When NbBrCl₃ in C2/m is calculated with HSE06, the computed band gap is 1.99 eV.
We ran r²SCAN+rVV10 on BaAu2GeS4 in I222 and found that its computed band gap is 1.00 eV.
We ran HSE06 on ZnCrP2O7 in P21/c and found that its computed band gap is 3.84 eV.
We ran r2SCAN on Y₆IrSn₂ intermetallic in P6̄2m and found that its computed band gap is 0.00 eV.
We ran r²SCAN+rVV10 on Ga₂AlAsTe₃ in Cm and found that its computed band gap is 0.47 eV.
We ran r2SCAN on Ag2Au2Ga in Cmcm and found that its computed band gap is 0.00 eV.
We ran HSE06 on the lithium calcium hafnium fluoride Li₂CaHfF₈ in I4̄ and found that its computed band gap is 9.47 eV.
When Sc₄GaCSb in Cmcm is calculated with r2SCAN, the computed band gap is 0.00 eV.